Relaxed structures from a DFT study of a vacancy of Ti in TiO2 (P42/mnm)

They can include metastable forms and reference structures, such as a clean host or a free molecule. Learned potentials proposed many of the starting structures, and made any amorphous part.

A periodic cell (O96Ti47, charge -2), relaxed in HSE06:
143
Lattice="0 9.1924 8.8595 9.1924 0 -8.8595 0 9.1924 -8.8595" pbc="T T T"
Ti 9.183 9.198 -14.908
O 7.779 7.779 -14.759
O 8.303 5.495 -13.298
O 5.496 8.304 -13.3
O 8.287 10.093 -13.261
Ti 9.169 9.211 -11.907
Ti 9.154 4.555 -11.818
O 7.786 7.783 -11.803
Ti 4.558 9.146 -11.818
O 5.996 10.597 -11.807
O 7.783 12.384 -11.807
Ti 6.897 6.899 -10.354
Ti 6.944 11.435 -10.354
O 8.298 5.491 -10.335
O 5.49 8.296 -10.335
O 3.701 10.072 -10.346
O 8.29 10.089 -10.333
O 5.489 12.891 -10.344
O 8.308 14.679 -10.347
O 7.788 3.194 -8.864
O 6.004 6.001 -8.863
O 3.189 7.793 -8.864
O 7.787 7.787 -8.863
Ti 4.606 9.206 -8.864
O 5.989 10.589 -8.864
O 7.79 12.391 -8.864
Ti 4.643 13.736 -8.86
Ti 9.174 13.773 -8.864
Ti 6.956 2.231 -7.402
O 5.475 3.712 -7.38
O 3.707 5.48 -7.378
O 8.299 5.491 -7.393
Ti 6.894 6.897 -7.378
Ti 2.227 6.961 -7.405
O 5.49 8.296 -7.392
O 3.701 10.072 -7.381
O 8.29 10.089 -7.392
Ti 2.254 11.448 -7.443
Ti 6.943 11.436 -7.373
O 5.488 12.891 -7.384
O 8.308 14.679 -7.381
Ti 6.931 16.125 -7.445
O 8.211 0.976 -7.213
O 0.975 8.212 -7.203
Ti 4.556 4.631 -5.963
O 5.948 1.421 -5.882
O 3.185 3.188 -5.913
O 7.766 3.239 -5.882
Ti 9.152 4.553 -5.91
O 1.419 5.948 -5.879
O 5.999 6.001 -5.913
O 3.239 7.768 -5.879
O 7.785 7.783 -5.923
Ti 4.56 9.15 -5.91
O 1.409 10.601 -5.9
O 5.995 10.597 -5.92
O 3.199 12.392 -5.88
O 7.782 12.385 -5.92
Ti 4.576 13.806 -5.915
O 5.988 15.181 -5.88
Ti 9.162 9.216 -5.821
O 8.287 10.093 -4.466
Ti 2.317 11.503 -4.471
Ti 6.837 11.545 -4.465
Ti 6.879 16.064 -4.472
Ti 2.32 2.312 -4.395
Ti 6.841 2.344 -4.403
O 5.493 3.694 -4.425
O 3.697 5.49 -4.43
O 8.303 5.495 -4.429
Ti 2.28 6.91 -4.403
Ti 6.881 6.875 -4.399
O 0.907 8.28 -4.401
O 5.496 8.304 -4.428
O 3.693 10.076 -4.439
O 0.883 12.884 -4.44
O 5.493 12.887 -4.442
O 3.697 14.683 -4.438
O 3.2 3.199 -2.987
Ti 4.588 4.609 -2.954
O 5.988 5.988 -2.988
O 7.779 7.779 -2.968
Ti 4.634 9.229 -2.958
O 5.948 10.614 -2.985
O 3.185 12.381 -2.955
O 7.766 12.432 -2.986
Ti 0.038 13.82 -2.959
O 1.419 15.141 -2.989
O 5.999 15.194 -2.955
O 3.239 16.961 -2.989
O 1.407 5.993 -2.948
O 3.194 7.78 -2.948
O 1.403 10.594 -2.944
Ti 4.556 13.825 -2.904
Ti 9.183 9.2 -2.82
O 8.212 10.168 -1.653
O 0.975 17.405 -1.666
O 0.878 3.698 -1.488
O 3.698 5.49 -1.488
Ti 2.309 6.878 -1.494
O 0.905 8.282 -1.458
O 5.49 8.309 -1.488
O 3.696 10.081 -1.475
Ti 6.957 11.424 -1.467
Ti 2.286 11.48 -1.494
O 0.891 12.889 -1.476
O 5.475 12.905 -1.488
O 3.706 14.673 -1.489
Ti 2.226 16.153 -1.462
Ti 2.255 2.257 -1.424
Ti 6.931 6.933 -1.425
O 1.476 1.474 -0.004
O 3.211 3.21 -0.004
Ti 0.006 4.612 -0.004
O 1.406 5.977 -0.004
O 5.977 5.976 -0.005
O 7.713 7.712 -0.005
O 3.21 7.781 -0.004
Ti 0.054 9.129 -0.009
Ti 4.577 9.183 -0.004
O 1.4 10.592 -0.004
O 5.993 10.592 -0.004
O 3.187 12.376 -0.005
Ti 4.625 13.744 -0.004
O 1.395 15.19 -0.004
O 0.906 8.281 1.448
O 0.878 3.698 1.48
O 3.699 5.489 1.479
Ti 2.299 6.89 1.484
O 5.49 8.309 1.48
O 3.696 10.081 1.466
Ti 2.283 11.477 1.487
O 0.891 12.889 1.467
O 1.407 5.994 2.939
O 3.194 7.781 2.939
Ti 4.633 9.226 2.95
O 1.403 10.594 2.935
Ti 0.04 13.821 2.95
Ti 2.271 6.913 4.394
O 0.906 8.281 4.392
O 3.693 10.076 4.431
O 0.883 12.884 4.431
O 1.409 10.601 5.892

A periodic cell (O96Ti47, charge -4), relaxed in HSE06:
143
Lattice="0 9.1924 8.8595 9.1924 0 -8.8595 0 9.1924 -8.8595" pbc="T T T"
O 7.779 7.778 -14.757
O 8.305 5.494 -13.298
O 5.496 8.307 -13.3
O 8.291 10.09 -13.261
Ti 9.163 9.21 -11.917
Ti 9.142 4.539 -11.816
O 7.784 7.781 -11.805
Ti 4.544 9.132 -11.818
O 5.998 10.601 -11.807
O 7.781 12.384 -11.807
Ti 6.879 6.885 -10.358
Ti 6.956 11.43 -10.359
O 8.3 5.489 -10.334
O 5.489 8.297 -10.335
O 3.702 10.071 -10.345
O 8.291 10.087 -10.334
O 5.489 12.896 -10.343
O 8.31 14.68 -10.347
O 7.786 3.188 -8.863
O 6.009 6.006 -8.862
O 3.184 7.791 -8.863
O 7.786 7.786 -8.864
Ti 4.619 9.224 -8.862
O 5.988 10.591 -8.864
O 7.791 12.391 -8.863
Ti 4.645 13.719 -8.863
Ti 9.167 13.769 -8.862
Ti 6.928 16.125 -7.452
Ti 6.963 2.236 -7.406
O 5.471 3.711 -7.379
O 3.705 5.477 -7.377
O 8.3 5.489 -7.394
Ti 6.861 6.867 -7.393
Ti 2.227 6.964 -7.411
O 5.488 8.297 -7.393
O 3.702 10.071 -7.382
O 8.289 10.086 -7.391
Ti 2.249 11.446 -7.441
Ti 6.955 11.431 -7.365
O 5.487 12.896 -7.384
O 8.31 14.68 -7.381
O 8.213 0.974 -7.213
O 0.973 8.214 -7.201
Ti 0 9.207 -6.05
Ti 4.548 4.632 -5.967
O 5.948 1.423 -5.882
O 3.183 3.186 -5.911
O 7.764 3.24 -5.884
Ti 9.143 4.538 -5.908
O 1.42 5.948 -5.877
O 6 6.003 -5.915
O 3.239 7.767 -5.88
O 7.784 7.781 -5.916
Ti 4.545 9.132 -5.907
O 1.412 10.604 -5.901
O 5.997 10.602 -5.92
O 3.2 12.392 -5.881
O 7.78 12.385 -5.92
Ti 4.589 13.832 -5.921
O 5.99 15.183 -5.88
Ti 9.151 9.215 -5.813
O 8.291 10.091 -4.466
Ti 2.343 11.522 -4.48
Ti 6.815 11.551 -4.471
Ti 6.9 16.078 -4.475
Ti 2.349 2.337 -4.381
Ti 6.823 2.351 -4.394
O 5.492 3.698 -4.425
O 3.7 5.49 -4.43
O 8.306 5.495 -4.429
Ti 2.269 6.899 -4.395
Ti 6.915 6.899 -4.415
O 0.906 8.281 -4.401
O 5.496 8.308 -4.428
O 3.694 10.075 -4.439
O 0.881 12.885 -4.441
O 5.491 12.89 -4.441
O 3.699 14.682 -4.437
O 3.2 3.199 -2.985
Ti 4.617 4.649 -2.953
O 5.992 5.991 -2.986
O 7.78 7.779 -2.971
Ti 4.646 9.232 -2.96
O 5.948 10.616 -2.985
O 3.182 12.379 -2.956
O 7.764 12.433 -2.984
Ti 0.046 13.825 -2.958
O 1.42 15.14 -2.99
O 5.999 15.195 -2.953
O 3.24 16.959 -2.988
O 1.411 5.996 -2.948
O 3.193 7.778 -2.947
O 1.403 10.592 -2.938
Ti 4.551 13.83 -2.904
O 8.214 10.166 -1.654
O 0.973 17.406 -1.667
O 0.877 3.698 -1.488
O 3.702 5.491 -1.489
Ti 2.32 6.884 -1.497
O 0.905 8.279 -1.454
O 5.492 8.312 -1.489
O 3.696 10.078 -1.474
Ti 6.964 11.427 -1.461
Ti 2.26 11.455 -1.503
O 0.888 12.889 -1.475
O 5.471 12.904 -1.488
O 3.706 14.671 -1.49
Ti 2.227 16.156 -1.455
Ti 2.254 2.259 -1.427
Ti 6.93 6.934 -1.428
O 1.476 1.474 -0.005
O 3.21 3.211 -0.004
Ti 0.021 4.635 -0.002
O 1.409 5.974 -0.004
O 5.98 5.98 -0.005
O 7.714 7.713 -0.006
O 3.213 7.779 -0.004
Ti 0.033 9.091 -0.01
Ti 4.574 9.19 -0.002
O 1.4 10.595 -0.004
O 5.996 10.593 -0.004
O 3.188 12.377 -0.006
Ti 4.578 13.686 -0.007
O 1.396 15.193 -0.004
O 0.905 8.278 1.445
O 0.878 3.698 1.48
O 3.702 5.49 1.481
Ti 2.307 6.899 1.492
O 5.492 8.312 1.48
O 3.696 10.078 1.465
Ti 2.251 11.448 1.499
O 0.887 12.889 1.467
O 1.41 5.996 2.94
O 3.192 7.779 2.939
O 1.402 10.59 2.928
Ti 4.646 9.234 2.954
Ti 0.046 13.824 2.953
Ti 2.261 6.907 4.388
O 0.907 8.282 4.393
O 3.696 10.075 4.431
O 0.882 12.886 4.432
O 1.413 10.605 5.893
Ti 0.005 9.212 6.042
